Formula  Case  Functional  Remark  Infrared intensity I_⊥ (per cell, field perpendicular to the surface plane) [km/mol]
alpha-cristobalite SiO2 (101) surface carrying 4.9 × 10¹⁴ single silanols/cm²  band of the C-H stretch of CH bonded to two C and Hf (8 modes per cell) at the reacting site after the step O-H* + Hf(MeCp)2Me(OMe) → O-Hf(MeCp)2(OMe)* + CH4, 1.6 nm² cell  r²SCAN+rVV10  not checked against measurements; the product may have lower forms  5.6